Crystal	Functional	Remark	Thermochemical threshold energy at 0 K [eV]
gas-phase ion-pair formation e⁻ + SiF2(NMe2) → SiF2⁻ + NMe2⁺ + e⁻	B2GP-PLYP-D3(BJ)//ωB97X-D3(BJ)	not checked against measurements; a ground state's spin is unsure; the ion is taken intact, though it has a lower isomer	10.65